Simulation summary

Task: estimate the DFT (LDA) result for the BaCa3Ge2(010) surface [Pmc2_1] (d_slab = 9.0 Å).
Answer: ionization energy 2.14 eV